Calculated properties

a-InGaZnO₄ dosed with 0.9 HCl per nm², starting from the bare surface, recoil ejection of Cl from the surface, momentum imparted along the outward normal to the topmost atom, Cl, held to the surface by 2 Cl-Zn bonds, 1.16 nm² surface cell at 0 K / RPBE on r2SCAN geometries (remark: not checked against measurements; not converged with the k-mesh; a learned potential made the glass) / energy required to fully detach neutral Cl without re-optimisation of any atomic positions: 4.02 eV
H-passivated Si(110) (initially one H per top-layer Si) with HCl added at a coverage of 0.8 nm⁻², recoil ejection of SiCl from the surface, COM kick to SiCl along the outward normal, 3 Si-Si bonds to slab, group's Si at depth 2.59 Å from topmost atom, A_cell = 1.25 nm², T = 0 K / r²SCAN (remark: this method missed its lab check on differences between elements' cohesive energies) / frozen-geometry removal energy E_rem of neutral SiCl: 6.64 eV
initially bare Cu(111), then modified (added H: 18.2 per nm²), recoil ejection of Cu from the surface, kick along the outward normal to the Cu atom, which has 9 Cu-Cu and 3 Cu-H bonds to the surface and lies 0.85 Å below the highest atom, 0.66 nm² cell at 0 K / r2SCAN+rVV10 on r2SCAN geometries (remark: the same calculation in r2SCAN missed its lab check on differences between elements' cohesive energies) / energy required to fully detach neutral Cu without re-optimisation of any atomic positions: 5.58 eV
GaN(0001), with H on three in four of the top Ga atoms, recoil ejection of H from the surface, primary knock-on atom H in the topmost position, 1 H–Ga bond to the slab, directed along the normal toward vacuum, 1.05 nm² cell, 0 K / RPBE on r2SCAN geometries (remark: not checked against measurements) / energy required to fully detach neutral H without re-optimisation of any atomic positions: 3.31 eV
(001)-oriented fluorinated monoclinic HfO₂ with 7.6 bridging F per nm², recoil ejection of O from the surface, θ = 50° from the outward normal, φ random over open azimuths, O with 2 O-Hf surface bonds sitting 0.21 Å beneath the highest atom, 1.06 nm² cell, T = 0 K / r²SCAN (remark: not checked against measurements) / energy required to fully detach neutral O without re-optimisation of any atomic positions: 9.79 eV
bare tetragonal SrTiO3(001), SrO-ended, recoil ejection of Sr from the surface, strontium at a depth of 0.19 Å from the slab's highest atom, attached through 8 Sr–O bonds, recoiling perpendicularly outward, 0 K, 1.21 nm² cell / PBEsol on r2SCAN geometries (remark: not checked against measurements) / energy required to fully detach neutral Sr without re-optimisation of any atomic positions: 10.41 eV
initially bare Mo(110), then modified (added N: 7.2 per nm²), recoil ejection of N from the surface, kick along the outward normal to the N atom, which has 3 N-Mo bonds to the surface and is outermost, 0.84 nm² cell at 0 K / r2SCAN+rVV10 on r2SCAN geometries (remark: the same calculation in r2SCAN missed its lab check on differences between elements' cohesive energies) / energy required to fully detach neutral N without re-optimisation of any atomic positions: 6.49 eV
chlorinated α-Al2O3(0001), with 5.1 terminal Cl and 5.1 bridging OH per nm², recoil ejection of Cl from the surface, kick along the outward normal to the Cl atom, which has 1 Cl-Al bond to the surface and is outermost, 1.37 nm² cell at 0 K / PBEsol on r2SCAN geometries (remark: not checked against measurements) / energy required to fully detach neutral Cl without re-optimisation of any atomic positions: 5.51 eV